DFT-PBEsol predicts that MoNiTi$_{2}$ in No. 123 has a V/N of 14.2 A^3/atom.